Calculated properties

* ordered In0.6Ga0.4Sb (space group F222), As substitutional on Sb (AsSb) (site 3 of 3), 1 in 15: r²SCAN lattice constant a 6.346 Å, lattice constant b 6.348 Å, lattice constant c 31.93 Å, mean distance from the doped site to its 4 nearest neighbours 2.665 Å, change in volume per atom -1.399 %